{"formula": "RbMnO2", "sg": "P1", "xc": "r²SCAN", "total magnetic moment per atom [μB/atom]": 0.00}
{"formula": "WMo5N6", "sg": "C2/m", "xc": "MACE-MPA-0 (machine-learned potential)", "ΔHf [eV atom⁻¹]": -0.36}
{"formula": "Li2TiMoO6", "sg": "R3", "case": "(11-20)-plane biaxial strain: -3%", "xc": "PBE", "c lattice constant [Å]": 13.35, "density [g/cm3]": 4.231, "mean nearest-neighbour (NN) spacing [Å]": 1.852, "d_min(Mo–first shell) [Å]": 1.793, "longest Mo–X distance (X = first-shell neighbor) [Å]": 1.832, "relative change in the (11-20) interplanar spacing [%]": 2.060}
{"formula": "B1 muriate of potash", "case": "(001)-plane biaxial strain: -1.2%", "measured": "unstrained KCl (rocksalt, Fm-3m): band gap 8.4 eV", "xc": "MS2", "theoretical minimum direct band gap [eV]": 5.737}